Computed values

| Formula | Space group | System | Theory | Remark | Result |
|---|---|---|---|---|---|
| polar orthorhombic (Pca21) Hf0.5Zr0.5O2 with Ca on 6.25% of the cation sites and compensating vacancies on 3.12% of the O sites | - | (001) film with ε_xx = ε_yy = +2% in the film plane, one Hf15Zr15Ca2O62 SQS supercell, homogeneous reversal via space group Pbcm, O atoms traversing the cation planes | DFT (PBEsol) | the same calculation in r2SCAN+rVV10 missed its lab check; real films switch at far lower fields | intrinsic coercive field for forward switching, from the steepest slope of the energy path 17.4 MV/cm; intrinsic coercive field from the maximum slope of the switching path, backward 17.3 MV/cm |
| a 5-atom Ir cluster on bare monoclinic ZrO2(-111) | - | lowest form found, unreacted with the surface | r2SCAN+rVV10 | this method missed its lab check | energy per metal atom referenced to the bulk phase of the metal 2.49 eV; average binding energy per atom of the supported cluster, free-atom reference (positive = bound) 5.09 eV |
| adsorbate-free Ru (0001) facet | - | N atom (bonded to 2 C and Hf, and to Ru of the surface; one of 3 alike) of intact adsorbed Hf(NEt2)4, surface coverage 0.63 nm⁻² | r2SCAN+rVV10 | - | distance from N to its nearest bonded C neighbour 1.46 Å; longest N–C bond 1.48 Å; bonded N–Hf distance 2.16 Å; nitrogen–ruthenium bond distance to the surface 2.27 Å; vertical distance above the highest heavy atom of the adsorbate-free surface 2.4 Å |
| Al(111) (clean surface) | - | ordered monolayer of the thiol C8H18S (R-SH → RS* + ½ H2, R = octyl), coverage 4.84 molecules nm⁻², 1 per surface cell | optB88-vdW on rev-vdW-DF2 geometries | not checked against measurements; noisy by about 0.05 eV | surface work function prior to functionalisation 4.26 eV |
| the reaction N2H4* → NH2NH* + H* on Ir(111) precovered with 2.9 CH2CHCH2 per nm² | - | 1.03 nm² cell | r2SCAN+rVV10//rev-vdW-DF2 | the same calculation in rev-vdW-DF2 missed its lab check on clean surfaces' barriers | barrier height from the adsorbed reactant to the transition state 0.62 eV; difference in gas-referenced transition-state energy between the covered and clean surfaces (covered − clean) 0.55 eV |
| trigonal CTa2 | #164 | Bi dopant on a Ta site, rich limits from the elemental reference phases or the onset of spontaneous vacancy formation, neglecting secondary compound phases | optB86b-vdW on r2SCAN geometries | not checked against measurements | solution energy of Bi under Ta-rich conditions, relative to bulk Bi 5.13 eV; solution energy of Bi under C-rich conditions, relative to bulk Bi 4.14 eV |
| o-HfO2 | #29 | W dopant on a Hf site, charge -3, spin 1/2, about C1 symmetry, nucleus: Hf with 7 O at 2.05 to 2.25 Å, 3.62 Å from the atom with the most spin | PBEsol on HSE06 geometries | the electron may be partly the host's own | spin density integrated over the atom's Voronoi cell 0.010 electrons |
| dimerized Ge(100)-(2×1) with one SH at the same end of every dimer in the row and one H at the opposite end | - | etch step (*Ge)2(*GeH)Ge(SH) + HBr(g) → (*Ge)2(*GeH)GeBr + H2S(g) (HBr replacing SH), Ge centre, initial d(Ge–S) = 2.27 Å, d(Ge–Ge) = 2.45, 2.46, 2.51 Å, breaking the bond initially 2.27 Å long, 1.28 nm² cell | r2SCAN+rVV10 | its k-points omit Γ, so the gap may be too wide | E_HOMO (slab, before reaction, vs. vacuum) -5.39 eV; LUMO level of the slab before the etch step (E_vac = 0) -4.02 eV; highest occupied energy level of the slab relative to vacuum after the reaction step and removal of any gaseous product -5.47 eV |
| Si0.5Ge0.5(100)-(2×1) surface, each dimer atom capped by one Cl | - | etch step (*GeCl)(*Si)2SiCl + Cl(g) → (*Si)2SiCl2 + *GeCl• (Cl• breaking the Si-Ge dimer bond, from the Si side), site Si initially bonded to Cl (2.05 Å), Si (2.35 Å), Si (2.36 Å) and Ge (2.47 Å), 1.22 nm² cell | r2SCAN+rVV10 | this method missed its lab check on barriers; no saddle was found; one random arrangement of the alloy; semilocal DFT tends to lower or remove radicals' barriers; the barrier from the intact adsorbed state is unknown | E_TS − E_IS 0.00 eV |
| V_O+H complex in a-InSiO with In:Si = 14:1 | - | - | HSE06 (relaxed in HSE06) | a learned potential made the glass; not checked against measurements; leaves out levels buried in the valence band; some of its traps are shallow in r2SCAN, and may ionise in a larger cell | standard deviation over sites of the occupied Kohn-Sham defect level, charge -1 0.26 eV |
| the reaction SiH3Cl* → SiH3* + Cl* on Ru/Si-terminated CsCl-type RuSi(110) precovered with 14.4 Si per nm² | - | 0.97 nm² cell | RPBE//rev-vdW-DF2 | the surface itself rearranges | reverse activation barrier from the separately adsorbed products 1.69 eV |
| gaseous Bi(SH) | - | name: (sulfanyl)bismuth | binary-encounter-Bethe (BEB) theory on G0W0 levels//ωB97X-D3(BJ) | not checked against measurements | total EI cross section (50 eV) 10.1 Å²; total EI cross section (70 eV) 9.75 Å²; total EI cross section (100 eV) 8.78 Å²; total EI cross section (200 eV) 6.25 Å²; total EI cross section (500 eV) 3.38 Å²; total EI cross section (1000 eV) 1.98 Å² |
| solid Pt(cod)(Me)Br | - | molecular crystal, P212121, Z = 4 (primitive cell) | PBE0-D4//rev-vdW-DF2 | the same calculation in rev-vdW-DF2 missed its lab check on differences between like compounds; melting and decomposition are ignored; this method overstates metal-organics' vapor pressures, on average over tenfold | vapour pressure at 25 °C expressed as log₁₀(p/Pa) -2.9; vapour pressure at 125 °C expressed as log₁₀(p/Pa) 1.6; vapour pressure at 175 °C expressed as log₁₀(p/Pa) 3.1; vapour pressure at 225 °C expressed as log₁₀(p/Pa) 4.3; T_subl at p_sat = 1 Torr 414 K |
| H-terminated Si(111) | - | reaction SnCl2(g) + H* → SnHCl2* (insertion in a surface bond) at a surface Si atom, lateral cell size 1.15 nm² | RPBE//r2SCAN+rVV10 | not checked against measurements | energy barrier relative to the adsorbed reactants 1.65 eV; ΔE‡ relative to separated reactants 1.71 eV; activation barrier for the reverse reaction 1.31 eV; maximum cumulative rise in energy from any state to a later one on the reaction profile, net of any dips 1.71 eV |
| tetragonal MoSi2 | #139 | Cd dissolved, rich limits from the elemental reference phases or the onset of spontaneous vacancy formation, neglecting secondary compound phases | r2SCAN meta-GGA | this method missed its lab check; may not be converged with the cell's size; this route is in doubt | equilibrium activation energy Q for diffusion via Si vacancies in the Mo-rich limit, measured from its lowest-energy site 2.64 eV; equilibrium activation energy for diffusion by the Si vacancy mechanism, relative to its most stable site (Si-rich limit) 3.34 eV |
| amorphous indium-zinc oxide (5:1 In:Zn) | - | In atom (bonded to 5 O; 3.67 Å from the defect) at interstitial H (charge -1; as H on metal; nearest metals Zn at 1.8 Å, In at 2.0 Å, In at 3.3 Å, In at 3.3 Å and In at 3.4 Å) | HSE06 on r2SCAN geometries | such values missed their lab check, which had only other elements; a learned potential made the glass; usually not the lowest form at this charge | ¹¹⁵In quadrupolar coupling constant C_Q 324 MHz |